First-principles data

Compound & Space group & Case & Functional & Result \\
\hline
AuAl$_{2}$ (purple plague) & Fm$\bar{3}$m & $\mathrm{Br_{i}}$ diffusion, Br adjacent to 5 Al and 2 Au at the highest saddle of the three-dimensional diffusion path, with host Al shifted out of lattice positions & r2SCAN & ħω of Br (softer of two modes perpendicular to the path, fixed host) 14 meV; vibrational quantum of Br for the higher of two modes orthogonal to the reaction coordinate (rigid host) 27 meV \\
Al$_{3}$Ni$_{2}$ & P$\bar{3}$m1 & Br bound to the Al vacancy, lowest-energy Al site, Br coordinated by 5 Ni and 3 Al & r2SCAN & energy quantum of the softest of the three localised bromine vibrations with the host held fixed 11 meV; Br vibrational energy ħω (middle of three modes, frozen host lattice) 11 meV; highest Br vibrational frequency ħω in the rigid-lattice approximation 18 meV \\